First-principles data

According to Boltzmann equation in the hybrid HSE06, rock-salt SrO (temperature: 600) has a direction-averaged lattice thermal conductivity κ_lat at 600 K from the HSE06 phonon BTE of 5.21 W/m·K, a min. principal κL (600 K, BTE, HSE06) of 5.21 W/m·K, a κL anisotropy (max/min) at 600 K from the HSE06 phonon BTE of 1.00, a mean ratio of phonon linewidth to phonon frequency at 600 K from the Boltzmann equation with HSE06 force constants of 7.17 % and a ratio of coherences' conductivity κC to total lattice thermal conductivity at 600 K (Boltzmann equation, HSE06) of 3.58 %.